Calculated properties

SevenNet-0 (machine-learned potential) predicts that the (100) surface plane of LaSi₂NbO₈ (space group I-4m2, no. 119) (10.4 Å slab) has a surface energy of 0.3 J/m².
SevenNet-l3i5 (machine-learned potential) gives the (100) surface plane of β-gallia (space group C2/m, no. 12) (6.1 Å slab) a surface energy of 0.4 J/m².
DFT (r2SCAN) predicts that the (110) surface plane of VGeSi (space group F222, no. 22) (4.1 Å slab) (remark: doubtful: it includes the strain energy of another functional's geometry) has a surface energy of 1.6 J/m².
PET-OMAD-S (machine-learned potential) predicts that the (100) surface of Tl2ZnGeSe4 (space group I-42m) (7.9 Å film) has a surface energy of 0.2 J/m².
DFT (PBEsol) gives the (100) surface plane of Ga₃Al₂PSb₄ (space group Imm2, no. 44) (8.5 Å slab) a surface energy of 0.6 J/m².
DFT (PBE) predicts that the (010) surface plane of BaSrZn₂O₂S₂ (space group Amm2, no. 38) (9.6 Å slab) (remark: doubtful: it includes the strain energy of another functional's geometry) has a surface energy of 0.9 J/m².
DFT-LDA gives the (110) surface plane of zinc-blende boron monoarsenide (10.2 Å slab) (remark: doubtful: it includes the strain energy of another functional's geometry) a surface energy of 1.8 J/m².
DFT (PBE) gives the (001) surface plane of rock-salt magnesium monosulfide (12.9 Å slab) (remark: doubtful: it includes the strain energy of another functional's geometry) a surface energy of 0.4 J/m².
DFT (PBEsol) predicts that the (001) surface plane of titanium(III) nitride (TiN) (8.4 Å slab) has a surface energy of 1.6 J/m².
DFT (PBE) gives the (010) surface plane of orthorhombic magnesium germanium nitride (space group Pna2₁, no. 33) (10.0 Å slab) (remark: doubtful: it includes the strain energy of another functional's geometry) a surface energy of 1.7 J/m².
DFT (PBEsol) predicts that the (001) surface plane of bismuth orthophosphate (BiPO₄) (space group Cmcm, no. 63) (10.8 Å slab) has a surface energy of 0.4 J/m².
DFT (PBEsol) predicts that the (100) surface plane of hafnium dioxide (HfO₂) (space group Pca2₁, no. 29) (5.2 Å slab) has a surface energy of 2.9 J/m².
SevenNet-0 (machine-learned potential) predicts that the (010) surface of Na3Ag2F5 (space group Immm) (7.3 Å film) has a surface energy of 0.2 J/m².
DFT (PBEsol) gives the (11-20) surface plane of AgCuAl₂ (space group P-6m2, no. 187) (4.3 Å slab) a surface energy of 1.3 J/m².
vdW-DF gives the (110) surface plane of D1a WNi₄ (4.0 Å slab) (remark: doubtful: it includes the strain energy of another functional's geometry) a surface energy of 2.6 J/m².
WC predicts that the (11-20) surface plane of NiTeSe (space group P3m1, no. 156) (5.6 Å slab) (remark: doubtful: it includes the strain energy of another functional's geometry) has a surface energy of 0.7 J/m².
DFT (PBEsol) gives the (11-20) surface plane of CdZn₂SeTe₂ (space group P3m1, no. 156) (4.3 Å slab) a surface energy of 0.2 J/m².
DFT (PBEsol) predicts that the (11-20) surface plane of IrCu (space group R-3m, no. 166) (6.7 Å slab) has a surface energy of 2.7 J/m².
PET-MAD-S 1.6 (machine-learned potential) gives the (10-10) surface plane of ZrNbC₂ (space group R-3m, no. 166) (3.7 Å slab) a surface energy of 2.9 J/m².
DFT (PBE) gives the (100) surface plane of WGeSi (space group I4mm, no. 107) (4.9 Å slab) (remark: doubtful: it includes the strain energy of another functional's geometry) a surface energy of 2.1 J/m².
DFT-LDA gives the (111) surface of bcc Fe (space group Im-3m) (6.5 Å film) (remark: doubtful: it includes the strain energy of another functional's geometry) a surface energy of 3.7 J/m². As measured, Fe (Im-3m) has a mean surface energy of 2.1 J/m² (generally measured just below the melting point).
PET-OMat-S (machine-learned potential) predicts that the (010) surface of HfTiN (space group Cmmm) (15.0 Å film) has a surface energy of 2.2 J/m².
RPBE+D3 predicts that the (100) surface plane of Ga₂AlP₃ (space group Imm2, no. 44) (7.7 Å slab) has a surface energy of 1.0 J/m².
DFT (PBE) gives the (100) surface of TiO2-II (space group Pbcn) (6.9 Å film) a surface energy of 1.1 J/m². Measurements on TiO2 (rutile, P42/mnm) find a mean surface energy of 2.2 J/m² (anhydrous surface).